{"compound": "SnGeSi2O8", "space_group": "Pmmm, No. 47", "system": "+0.5% uniaxial strain along [010]", "method": "rigid-ion Morse (force field)", "cell volume per atom [Å^3/atom]": 9.5}
{"compound": "LaCuCr3O8", "space_group": "P3m1", "method": "PBE+U", "cell volume per atom [Å^3/atom]": 12.6}
{"compound": "LaTi2RuO6", "space_group": "Cm, No. 8", "method": "DFT (PBEsol)", "cell volume per atom [Å^3/atom]": 11.8}
{"compound": "Y2Ni3PCl", "space_group": "R3m, No. 160", "system": "-2% uniaxial strain along [0001]", "method": "DFT (PBE)", "cell volume per atom [Å^3/atom]": 17.5}